| formula | space group | system | functional | isotropic ⁹Be HFCC a_iso [MHz] | axial hyperfine constant (A∥ − a_iso)/2 of the ⁹Be nucleus [MHz] | ⁹Be quadrupole coupling constant [MHz] | Voronoi spin population of the atom [electrons] |
|---|---|---|---|---|---|---|---|
| diamond (carbon) | - | substitutional magnesium atom adjacent to a substitutional beryllium atom, charge 0, spin 1, about C3v symmetry, nucleus: Be with 6 C at 1.63 to 1.89 Å and 1 Mg at 1.90 Å, part of the defect, 3.47 Å from the atom with the most spin | PBEsol on HSE06 geometries | 0.50 | -0.05 | 1.83 | 0.010 |
| 4H-silicon carbide | - | titanium on the silicon site adjacent to beryllium on the silicon site, 4H polytype, charge -1, spin 1/2, on the hexagonal site of Si and the quasi-cubic site of Si, about C1 symmetry, nucleus: Be with 3 C at 1.82 to 1.84 Å, part of the defect, 2.25 Å from the atom with the most spin | r2SCAN on HSE06 geometries | 4.15 | -1.40 | 1.53 | 0.048 |
| beta-Ga2O3 | C2/m | Be on Ga's site next to F on O's site, charge +1, spin 1/2, on the Ga site with 4 O at a mean 1.84 Å and the O site with 3 Ga at a mean 1.91 Å, about C1 symmetry, nucleus: Be with 3 O at 1.59 to 1.74 Å and 1 F at 1.71 Å, part of the defect, 1.74 Å from the atom with the most spin | DD-PBE0 on HSE06 geometries | 2.64 | -1.22 | -0.95 | -0.006 |
| hexagonal boron nitride | - | carbon on the boron site adjacent to beryllium on the boron site, at the measured lattice, charge -1, spin 1/2, about Cs symmetry, nucleus: Be with 3 N at 1.55 to 1.56 Å, part of the defect, 2.53 Å from the atom with the most spin | DD-PBE0 on HSE06 geometries | -0.15 | -0.23 | 2.38 | 0.012 |
| GaN (gallium nitride) | - | interstitial beryllium adjacent to manganese on the gallium site, charge +1, spin 5/2, about Cs symmetry, nucleus: Be with 3 N at 1.66 to 1.72 Å, 4 Ga at 2.27 to 2.61 Å and 1 Mn at 2.28 Å, part of the defect, 2.28 Å from the atom with the most spin | r2SCAN on HSE06 geometries | 0.62 | -0.80 | 1.75 | 0.025 |